Calculations on a surface Al atom (bonded to 5 O; 1.4 Å below the adsorbate-free surface's top heavy atom) beside intact adsorbed WF6 on hydroxyl-terminated α-Al2O3(0001) at a bridging OH coverage of 15.3 nm⁻² (areal coverage of 0.73 per square nanometer) with HSE06 ΔSCF on r2SCAN+rVV10 geometries (remark: its lab check passed, but had no case like this; its calibration, in a metal, may not carry over; a bond of the surface opens) yield an Al 2p3/2 core-level binding energy (CLBE, from the surface's pre-adsorption vacuum level, aligned to one measured peak) of 77.94 eV.